| Crystal | Space group | Functional | Result | measured |
|---|---|---|---|---|
| Au9 Ba1 Zn3 | C2/m, No. 12 | r²SCAN | crystal density 14.42 g/cm³; energy relative to competing phases 33 meV atom⁻¹; E_coh per atom 3.16 eV/atom; density of states at the Fermi level 0.28 per eV per atom | - |
| Bi1 Sc3 Te2 | Immm, No. 71 | r²SCAN+D4 | crystal density 6.45 g/cm³; energy relative to competing phases 52 meV atom⁻¹; density of states at the Fermi level 0.62 per eV per atom | - |
| Cd1 Cu1 O4 V1 | Cmcm, No. 63 | r²SCAN+U | crystal density 5.50 g/cm³; energy relative to competing phases 15 meV atom⁻¹ | - |
| Zr5TaC6 | C2/m | r²SCAN | crystal density 7.74 g/cm³; energy relative to competing phases -6 meV atom⁻¹; E_coh per atom 7.82 eV/atom; density of states at the Fermi level 0.17 per eV per atom | - |
| chalcopyrite CdGeP₂ | - | r²SCAN+rVV10 | crystal density 4.62 g/cm³; energy relative to competing phases -24 meV atom⁻¹; E_coh per atom 3.28 eV/atom | density = 4.66 g/cm³ (298 K, X-ray) |
| Ge1 Mn2 Ni5 | Pbam, No. 55 | r²SCAN | crystal density 8.50 g/cm³; energy relative to competing phases -1 meV atom⁻¹; E_coh per atom 4.47 eV/atom; density of states at the Fermi level 0.37 per eV per atom | - |
| Pb1 Sn3 | P4̄m2, No. 115 | r²SCAN+rVV10 | crystal density 6.43 g/cm³; energy relative to competing phases 86 meV atom⁻¹; E_coh per atom 3.29 eV/atom; density of states at the Fermi level 0.09 per eV per atom | - |
| Al1 Ni1 O6 Te1 | P4₂nm, No. 102 | r²SCAN+U | crystal density 5.75 g/cm³ | - |
| Ag1 Ba2 O4 Sc1 | P4/mmm, No. 123 | r²SCAN | crystal density 5.71 g/cm³; energy relative to competing phases -12 meV atom⁻¹; E_coh per atom 5.49 eV/atom | - |
| MoSi2-type Zr₂Pd | I4/mmm, No. 139 | r²SCAN | crystal density 7.98 g/cm³; energy relative to competing phases -34 meV atom⁻¹; E_coh per atom 5.64 eV/atom; density of states at the Fermi level 0.61 per eV per atom | Zr2Pd (amorphous): density = 7.84 g/cm³ (melt-spun metallic glass, nominal composition) |
| Be1 In2 Te4 | I4̄, No. 82 | r²SCAN+rVV10 | crystal density 5.62 g/cm³; energy relative to competing phases -4 meV atom⁻¹; E_coh per atom 3.18 eV/atom | - |
| TiNb3Al2C2 | P3m1 | r²SCAN | crystal density 5.85 g/cm³; energy relative to competing phases 9 meV atom⁻¹; E_coh per atom 6.46 eV/atom; density of states at the Fermi level 0.38 per eV per atom | - |
| HgGa4As4Se | Imm2 | r²SCAN+rVV10 | crystal density 6.04 g/cm³; energy relative to competing phases 16 meV atom⁻¹; E_coh per atom 3.18 eV/atom | - |
| Au3 Ba1 Cd2 | Cmcm, No. 63 | r²SCAN | crystal density 10.59 g/cm³; energy relative to competing phases 7 meV atom⁻¹; E_coh per atom 2.93 eV/atom; density of states at the Fermi level 0.39 per eV per atom | - |
| La2 Mg6 Sn3 | P6̄2m, No. 189 | r²SCAN | crystal density 4.45 g/cm³; energy relative to competing phases 25 meV atom⁻¹; E_coh per atom 2.99 eV/atom; density of states at the Fermi level 0.17 per eV per atom | - |
| N2 Pr1 Zr1 | R3̄m, No. 166 | r²SCAN | crystal density 7.50 g/cm³; energy relative to competing phases -9 meV atom⁻¹; density of states at the Fermi level 0.25 per eV per atom | - |
| alpha-NaVO3 | C2/c | r²SCAN | crystal density 2.92 g/cm³; energy relative to competing phases -45 meV atom⁻¹; E_coh per atom 5.36 eV/atom | density = 2.91 g/cm³ (α, monoclinic, single crystal, calculated from measured cell, X-ray density) |
| PbNiF6 | R-3 | r²SCAN+U | crystal density 5.87 g/cm³; energy relative to competing phases -26 meV atom⁻¹ | - |
| CaO3 | Aea2 | r²SCAN | crystal density 3.03 g/cm³; energy relative to competing phases 89 meV atom⁻¹; E_coh per atom 4.19 eV/atom | - |
| In1 Na1 Te2 | I4̄2d, No. 122 | r²SCAN+rVV10 | crystal density 4.39 g/cm³; energy relative to competing phases 23 meV atom⁻¹; E_coh per atom 2.90 eV/atom | - |
| Sc5NbN6 | C2/m | r²SCAN | crystal density 5.00 g/cm³; energy relative to competing phases 23 meV atom⁻¹; E_coh per atom 6.65 eV/atom; density of states at the Fermi level 0.22 per eV per atom | - |
| K2SnO3 | Pnma | r²SCAN+rVV10 | crystal density 3.96 g/cm³; energy relative to competing phases 14 meV atom⁻¹; E_coh per atom 4.14 eV/atom | density = 3.83 g/cm³ (X-ray density, X-ray diffraction) |
| PmZn3 | P63/mmc | r²SCAN | crystal density 7.27 g/cm³; energy relative to competing phases 51 meV atom⁻¹; density of states at the Fermi level 0.54 per eV per atom | - |
| C3 Ti5 V1 | C2/m, No. 12 | r²SCAN | crystal density 4.72 g/cm³; energy relative to competing phases 58 meV atom⁻¹; E_coh per atom 6.36 eV/atom; density of states at the Fermi level 0.57 per eV per atom | - |